When neutral interstitial nickel in hexagonal CaCu₄Ni (space group P-6m2) (periodic cell with 36 atoms) is calculated with r²SCAN, the maximum host-atom displacement is 0.878 angstrom.
When a neutral interstitial hydrogen atom in rhombohedral O₈Pd₃Sb (space group R-3m) (periodic cell with 24 atoms) is calculated with r²SCAN, the maximum host-atom displacement is 0.552 angstrom.
We ran r²SCAN on a neutral interstitial boron atom in monoclinic Cu₃Zr (space group C2/m) (periodic cell with 36 atoms) and found that its maximum host-atom displacement is 0.734 angstrom.
When neutral interstitial niobium in tetragonal Ba₂NbO₆Ti (space group P4/mmm) (periodic cell with 30 atoms) is calculated with r²SCAN, the maximum host-atom displacement is 0.470 angstrom.
When a neutral interstitial oxygen atom in trigonal BaCu₂Ge₂Y (space group P-3m1) (periodic cell with 24 atoms) is calculated with r²SCAN, the maximum host-atom displacement is 0.203 angstrom.
When a neutral Y interstitial in Y3Sc3In2N8 (space group Pm) (32-atom cell) is calculated with r²SCAN, the maximum host-atom displacement is 0.570 angstrom.
When a neutral interstitial oxygen atom in tetragonal CuMg₅Zn₄ (space group P4/mmm) (periodic cell with 40 atoms) is calculated with r²SCAN, the maximum host-atom displacement is 0.442 angstrom.
When neutral interstitial selenium in orthorhombic Pb₃SSe₃Sn (space group Amm2) (periodic cell with 32 atoms) is calculated with HSE (remark: doubtful: the cells may differ in a second way, such as a distortion that only some of them made, so their differences needn't come from the stated change), the maximum host-atom displacement is 1.610 angstrom.